Crystal; Case; Theory; Remark; Minimum nonbonded F(ads)···Ti(surf) distance [Å]; Largest adsorption-induced change in C-F bond length [Å]
CF4 on the unpassivated, Ti-terminated (111) surface of TiN; coverage 1.08 × 10¹⁴ cm⁻², molecular state; r²SCAN+rVV10; "the slab's magnetism is unchecked; the slab's magnetism is probably much exaggerated"; 3.56; -0.003